[r²SCAN] LuPdSn (P31m), Sc-on-Lu substitution, substituted fraction x = 1/9: density of states within about 0.4 eV of the Fermi level = 0.373 states/eV per atom
[SG4] As3PS2Sc6 (C2/m), neutral Sc interstitial, 36-site supercell, all Δμ = 0 relative to the elemental phases (remark: doubtful: it includes the strain energy of another functional's geometry): formation energy = 3.67 eV
[DD-r²SCANH] Ba2CaAl2P4 (C2/m), Sr substituting for Ba, 8.33% Sr: calculated widest gap near the Fermi level = 1.342 eV, calculated gap between filled and empty levels = 1.342 eV
[optB88-vdW] La4MoS2SeTe8 (Cm) (remark: doubtful: it includes the strain energy of another functional's geometry): energy of mixing from La2SeSTe4 and La2MoSTe4 in the Amm2 structure = 10.96 meV/atom
[SOGGA11-X] Cd5S7TeZn3 (Cm), neutral Cd-site vacancy (site 2 of 3), 32-atom simulation cell: calculated widest gap near the Fermi level = 1.589 eV, net spin moment of the cell = 2 μB, largest spin moment on one atom = 0.509 μB
[r²SCAN+SOC] Mg2SSe4Zn3 (R3m): hole mass (harmonic mean over directions) = 0.412 m_e
[r²SCAN] La3PtTe2 (100) (I4/mmm), t_film = 8.9 Å: work function = 2.99 eV
[GGA-PBEsol] As3Be4Na (R-3m), neutral As-site vacancy (4-fold site), 32-atom simulation cell: net spin moment of the cell = 0.998 μB, largest spin moment on one atom = 0.148 μB